adlayer of Me-amd on Al/Cu-terminated θ-CuAl2(101), 1.88 nm² cell, Me-amd: N,N'-dimethylacetamidinate; optB88-vdW//rev-vdW-DF2 (remark: not checked against measurements; the surface itself rearranges); mean formation energy per adsorbate (1.6 per nm², against CH4(g), NH3(g) and H2(g)) 2.68 eV; mean formation energy per adsorbate (3.7 per nm², against CH4(g), NH3(g) and H2(g)) 3.11 eV; mean formation energy per adsorbate (4.3 per nm², against CH4(g), NH3(g) and H2(g)) 3.34 eV
an adlayer of IrCp on Ir(100), 1.19 nm² cell; r2SCAN+rVV10//rev-vdW-DF2 (remark: not checked against measurements); mean formation energy per adsorbate (0.8 per nm², against Ir(s), CH4(g) and H2(g)) 4.31 eV; mean formation energy per adsorbate (1.7 per nm², against Ir(s), CH4(g) and H2(g)) 4.39 eV; mean formation energy per adsorbate (2.5 per nm², against Ir(s), CH4(g) and H2(g)) 4.54 eV; mean formation energy per adsorbate (3.4 per nm², against Ir(s), CH4(g) and H2(g)) 4.60 eV; mean formation energy per adsorbate (4.2 per nm², against Ir(s), CH4(g) and H2(g)) 5.26 eV